{"formula": "H-terminated Si(111) with one H per top-layer Si atom", "case": "etch step (*Si)SiHF2 → *SiF + SiHF(g) (SiHF leaving), 1.15 nm² cell", "xc": "r2SCAN+rVV10", "zero-point correction to the reaction energy (to the separated products) [eV]": -0.13}